Crystal & Symmetry & Theory & Volume [Å³ per atom] \\
\hline
Ba$_{2}$SrO$_{3}$ & Immm & BEEF-vdW & 20.6 \\